Simulation summary

crystal, symmetry, case, functional, remark, "m_loc(Mo), q = -4, PAW-sphere projection [μB]"
Si2ON2, Cmc21, Mo on Si's site, DFT-r2SCAN, the spin is unsure, 1.56